Computed values

## Co6AsP (C2)
PET-OMat-S (machine-learned potential) results
Voigt–Reuss–Hill shear modulus: 52.11 GPa
Young's modulus (Voigt–Reuss–Hill average): 142.9 GPa

## MoSnTe4 (P3m1)
r²SCAN results
remark: doubtful: it includes the strain energy of another functional's geometry
formation energy from the elements: -0.01 eV atom⁻¹